{"formula": "gaseous [WMe5]2", "xc": "ωB97M(2)//PBE0-D3(BJ)", "singlet → triplet spin-state energy ΔE [kJ/mol]": 80.7}
{"formula": "gaseous Mo(OtBu)4", "xc": "r2SCAN-D4//PBE0-D3(BJ)", "remark": "a ground state's spin is unsure", "singlet → triplet spin-state energy ΔE [kJ/mol]": -3.0}
{"formula": "gaseous MoHCp(CO)2", "xc": "ωB97M-V//ωB97X-D3(BJ)", "S–T gap (E_triplet − E_singlet) [kJ/mol]": 9.6}
{"formula": "gaseous CoHI(CO)2(NO)", "xc": "r2SCAN-D4//ωB97X-D3(BJ)", "remark": "spin-contaminated", "S–T gap (E_triplet − E_singlet) [kJ/mol]": 118.4}
{"formula": "gaseous NiMe2(tmeda)", "case": "tmeda: tetramethylethylenediamine", "xc": "r2SCAN-D4//PBE0-D3(BJ)", "singlet → triplet spin-state energy ΔE [kJ/mol]": 65.7}
{"formula": "gaseous HfEt2", "xc": "ωB97M-V//PBE0-D3(BJ)", "singlet → triplet spin-state energy ΔE [kJ/mol]": 56.9}
{"formula": "gaseous [V(NHMe)4]2", "xc": "ωB97M(2)//PBE0-D3(BJ)", "remark": "a ground state's spin is unsure", "singlet → triplet spin-state energy ΔE [kJ/mol]": 0.8}
{"formula": "gaseous Co(iPr-amd)3", "case": "iPr-amd: N,N'-diisopropylacetamidinato", "xc": "PBE0-D3(BJ)", "singlet → triplet spin-state energy ΔE [kJ/mol]": 38.1}
{"formula": "gaseous Ru(CO)3", "xc": "ωB97M-V//PBE0-D3(BJ)", "singlet → triplet spin-state energy ΔE [kJ/mol]": 30.9}
{"formula": "gaseous IrH(acac)(NH2)", "case": "acac: acetylacetonate", "xc": "ωB97M-V//ωB97X-D3(BJ)", "S–T gap (E_triplet − E_singlet) [kJ/mol]": 30.0}
{"formula": "gaseous Ru(dmp)2", "case": "dmp: 3-dimethylaminopropyl", "xc": "ωB97M-V//PBE0-D3(BJ)", "singlet → triplet spin-state energy ΔE [kJ/mol]": 38.2}
{"formula": "gaseous Os(PF3)3", "xc": "r2SCAN-D4//PBE0-D3(BJ)", "remark": "a ground state's spin is unsure", "singlet → triplet spin-state energy ΔE [kJ/mol]": 13.0}
{"formula": "gaseous [W(NH2)5]2", "xc": "ωB97M-V//PBE0-D3(BJ)", "remark": "spin-contaminated; a ground state's spin is unsure", "singlet → triplet spin-state energy ΔE [kJ/mol]": 0.9}